Simulation summary

Formula, Space group, Theory, Magnetic moment per atom [μB per atom]
ZrFe2B4, Immm, DFT (r2SCAN), 0.44